First-principles data

the study of a defect (r2SCAN, against HSE06's band edges) predicts that interstitial beryllium in chalcopyrite BeSiN2 has an energy of formation of the defect with the Fermi energy at the gap centre, in the growth limit that favours it of 1.40 eV and a midgap interstitial formation energy E_form relative to the elemental phase of 1.15 eV.
the study of a defect (r2SCAN, against HSE06's band edges, with one trapped carrier's self-interaction removed) predicts that a sodium interstitial defect in orthorhombic HfSiO4 (space group No. 63) has an energy of formation of the defect with the Fermi energy at the gap centre, in the growth limit that favours it of -1.02 eV and a sodium interstitial defect formation energy relative to the pure element, with the Fermi level at midgap of -2.19 eV.
the study of a defect (r2SCAN, against HSE06's band edges) predicts that a chlorine interstitial defect in fergusonite YNbO4 has an energy of formation of the defect with the Fermi energy at the gap centre, in the growth limit that favours it of 5.12 eV and a chlorine interstitial defect formation energy relative to the pure element, with the Fermi level at midgap of 3.92 eV.
the study of a defect (r2SCAN, against HSE06's band edges) predicts that a hydrogen interstitial defect in rhombohedral ScZnPO (space group No. 166) has an energy of formation of the defect with the Fermi energy at the gap centre, in the growth limit that favours it of 0.87 eV and an E_f(H_i⁺, EF = E_VBM) of 1.69 eV.
the study of a defect (r2SCAN, against HSE06's band edges, with one trapped carrier's self-interaction removed) predicts that sodium replacing strontium in cubic double perovskite Sr2AlTaO6 has an energy of formation of the defect with the Fermi energy at the gap centre, in the growth limit that favours it of -0.40 eV.
the study of a defect (r2SCAN+rVV10, against HSE06's band edges) predicts that oxygen replacing nitrogen in tetragonal zinc indium tin nitride (ZnIn2SnN4) (space group No. 82) has an energy of formation of the defect with the Fermi energy at the gap centre, in the growth limit that favours it of -0.66 eV.
the study of a defect (r2SCAN+rVV10, against HSE06's band edges) gives interstitial H in Ag2HgSnSe3S (space group Cm) an energy of formation of the defect with the Fermi energy at the gap centre, in the growth limit that favours it of 0.77 eV.
the study of a defect (r2SCAN+rVV10, against HSE06's band edges) predicts that a hydrogen interstitial defect in rhombohedral ordered Hg0.2Cd0.8Te (space group No. 160) has an energy of formation of the defect with the Fermi energy at the gap centre, in the growth limit that favours it of 1.47 eV.
the study of a defect (r2SCAN+rVV10, against HSE06's band edges, with one trapped carrier's self-interaction removed) gives germanium replacing arsenic in orthorhombic Al5As3Se3 (space group No. 26) an energy of formation of the defect with the Fermi energy at the gap centre, in the growth limit that favours it of 0.73 eV.
the study of a defect (r2SCAN, against HSE06's band edges, with one trapped carrier's self-interaction removed) gives Si on P's site in AgInP2O7 (space group P21/c) an energy of formation of the defect with the Fermi energy at the gap centre, in the growth limit that favours it of 0.86 eV.
the study of a defect (r2SCAN+rVV10, against HSE06's band edges) gives interstitial H in HgBe3Te4 (space group P63mc) an energy of formation of the defect with the Fermi energy at the gap centre, in the growth limit that favours it of 1.56 eV.
the study of a defect (r2SCAN+rVV10, against HSE06's band edges) gives palladium replacing silver in rhombohedral LaAg3Sb2S6 (space group No. 146) an energy of formation of the defect with the Fermi energy at the gap centre, in the growth limit that favours it of 0.58 eV.
the study of a defect (r2SCAN+rVV10, against HSE06's band edges) gives a ruthenium interstitial defect in trigonal hafnium molybdenum oxide (HfMo2O8) (space group No. 163) an energy of formation of the defect with the Fermi energy at the gap centre, in the growth limit that favours it of 0.83 eV and a ruthenium interstitial defect formation energy relative to the pure element, with the Fermi level at midgap of 0.36 eV.
the study of a defect (r2SCAN+rVV10, against HSE06's band edges) predicts that interstitial H in HgCdBe2Te4 (space group I-4) has an energy of formation of the defect with the Fermi energy at the gap centre, in the growth limit that favours it of 2.02 eV.
the study of a defect (r2SCAN, against HSE06's band edges) gives interstitial H in Ag2AlBSe4 (space group I-4) an energy of formation of the defect with the Fermi energy at the gap centre, in the growth limit that favours it of 1.42 eV.
the study of a defect (r2SCAN, against HSE06's band edges) predicts that a hydrogen interstitial defect in monoclinic barium calcium tin telluride (Ba2Ca2SnTe5) (space group No. 5) has an energy of formation of the defect with the Fermi energy at the gap centre, in the growth limit that favours it of 1.41 eV.